Computed values

formula; space group; case; functional; remark; result; lab value
Pt3V2; Immm; at a pressure of 6 GPa; BEEF-vdW; -; density of states within about 0.2 eV of the Fermi energy 0.873 states/eV per atom; -
Ti2Ni4SnGa; P4/mmm; -; DFT-PBEsol; -; volume 13 A^3/atom; -
NbHf5C3; P31m; -; SCAN+rVV10; -; computed bandgap energy 0.0 eV; -
BiCo2MgO6; R3; biaxially strained by -1% in the (0001) plane; DFT-r2SCAN; -; "density of states within about 0.2 eV of the Fermi energy 0.380 states/eV per atom; E_strained − E_unstrained 2.461 meV atom⁻¹; mean in-plane stress σ∥ (positive = tensile) -3.770 GPa"; -
21H-SiC; -; biaxially strained by +2% in the (0001) plane; r2SCAN+D3(BJ); -; "mh* (harmonic average over directions) 0.553 m0; E_strained − E_unstrained 15.47 meV atom⁻¹; mean in-plane stress σ∥ (positive = tensile) 11.63 GPa"; unstrained SiC (α, hexagonal, P63mc): hole mass 1 m_e
WNiAs2; P6_3/mmc; -; DFT-HSE06; -; wavenumber of the lowest-lying optical phonon at the Brillouin zone centre (negative if imaginary) 75.10 cm-1; -
NiFe2Hf3; I4/mmm; ordered, space group I4/mmm, 67% unlike pairs; PET-OMat-S (machine-learned potential); -; bulk modulus B0 156 GPa; -
Pr2S2Te; I4/mmm; -; DFT (LDA); -; computed bandgap energy 0.0 eV; -
Al5NPAs3; Imm2; -; MACE-MPA-0 (machine-learned potential); -; "VRH shear modulus G 33.15 GPa; polycrystalline Young's modulus (Hill) 88.84 GPa; νH 0.340; empirical Vickers hardness estimate 5.006 GPa; polycrystalline P-wave velocity 6.322 km/s; S-wave velocity of the polycrystalline material 3.114 km/s"; -
Al5Ni2RuCo2; P4mm; under uniaxial strain of -3% in the [001] direction; DFT (LDA); -; net magnetic moment μ 0.0 μ_B/atom; -
NiPtRhOs; Pmmm; +3.6% biaxial (010) strain at constant perpendicular cell length; DFT-r2SCAN; -; computed bandgap energy 0.0 eV; -
CuAg; R-3m; -; MEAM (force field); without LO-TO splitting; highest Γ-point phonon frequency 212 cm-1; -
LaTi2FeO6; R3; -; DFT-r2SCAN; -; "a-axis lattice constant 5.389 Å; c lattice constant 13.64 Å; density 5.614 g/cm^3; average nearest-neighbour interatomic distance 2.020 Å"; -
C28H12F4N4O2S2; P-1; at a pressure of 3 GPa; HSEsol; -; computed bandgap energy 0.8 eV; -
TlGaFe6; P4/mmm; biaxially strained by -1.5% in the (001) plane; DFT (LDA); -; "density of states within about 0.2 eV of the Fermi energy 0.589 states/eV per atom; spin polarization ratio near the Fermi energy -9.63 %; largest atomic spin magnetic moment 2.317 Bohr magnetons; MAE (positive for easy axis) 0.052 meV atom⁻¹; Ku 0.687 MJ/m³; orbital moment of the most magnetic element 0.070 Bohr magnetons"; -
In4SrGe3; P4/mmm; -; DFT-PBEsol; -; volume 25 A^3/atom; -
Pb2GeO4; I4/mmm; -; RPA@r2SCAN; -; E_form -1.4 eV per atom; -
InNi2PdSb; P3m1; +3% biaxial (0001) strain at constant perpendicular cell length; HISS+SOC; -; computed bandgap energy 0.0 eV; -
MnCu4S5; I-4; -; DFT-r2SCAN; doubtful; net magnetic moment μ 0.2 μ_B/atom; -
Ni2Au2Co; I4mm; lattice fixed to that of CoPd2Ni2; DFT-PBEsol; -; "average nearest-neighbour interatomic distance 2.505 Å; avg. NN distance at the Au site (12 neighbors) 2.624 Å"; -
GaRh3; Fm-3m; -; r2SCAN+SOC; -; net magnetic moment μ 0.5 μ_B/atom; -
ordered Sr0.75Ca0.25S; P4/mmm; -; DFT (LDA); -; E_form -2.3 eV per atom; -
IrNbPb2O6; P4/mmm; ordered, space group P4/mmm, 67% unlike pairs; DFT-PBEsol; -; "density of states within about 0.4 eV of the Fermi energy 0.175 states/eV per atom; E − E(Fm-3m ordering) 38.47 meV atom⁻¹"; -
HgNa2Br4; Cmmm; -; DFT-r2SCAN; doubtful; mh* (harmonic average over directions) 1.642 m0; -
V3Cr3RhGa; R3; -; MGGAC; doubtful: a missing or small moment may come from starting with too little spin, or none; density of states within about 0.2 eV of the Fermi energy 1.366 states/eV per atom; -
Ni5Fe2V; I4/mmm; -; DFT-r2SCAN; doubtful; bulk modulus B0 196 GPa; -
GaIn4P3As2; Imm2; -; PET-OMat-S (machine-learned potential); -; volume 26 A^3/atom; -
Ag2Cu3Ru4; Imm2; -; PET-OMat-S (machine-learned potential); -; bulk modulus B0 154 GPa; -
FeCo4In5; P4/mmm; -; DFT-r2SCAN; -; volume 15 A^3/atom; -
PbMgLi2S4; I-4; -; DFT-HSE06; -; E_form -1.0 eV per atom; -
Sn4Hg2Se5Te; P3m1; -; OFR2; -; E_form -0.3 eV per atom; -
C8H6Te2; P2_1/c; -; r2SCAN+D3(BJ); -; bulk modulus B0 11 GPa; -